| Formula | Space group | Method | Result |
|---|---|---|---|
| K4LiO8Pu3 | R-3m | r2SCAN | N(EF) with SOC 0.50 per eV per atom |
| MoNi2Au | P4/mmm | r2SCAN | N(EF) with SOC 0.62 per eV per atom |
| Ra2NiSb2 | C2/m | r²SCAN+rVV10 | N(EF) with SOC 0.68 per eV per atom |
| Al2Ta2Ti5 | C2/m | r2SCAN | N(EF) with SOC 0.76 per eV per atom; binding energy per atom relative to free atoms (SOC included) 5.23 eV atom⁻¹ |
| MnAuSb | F-43m | r2SCAN | N(EF) with SOC 0.34 per eV per atom |
| Sb9V6Zr2 | P4/nmm | r2SCAN | N(EF) with SOC 0.54 per eV per atom |
| AuIn4IrSr2 | Amm2 | r2SCAN | N(EF) with SOC 0.45 per eV per atom |
| Sc4PTe2S | P2/m | r2SCAN | N(EF) with SOC 0.45 per eV per atom |